DFT results

r2SCAN+rVV10 predicts that initially clean amorphous InGaZnO4 after adsorption of 1.7 HCl/nm² (1.16 nm² surface cell) (remark: a rebuilt layer, which a real surface needn't reach; one patch of a glass that a learned potential made) has a shift of the vacuum level from the unmodified surface (against the potential deep in the slab) of 0.21 eV.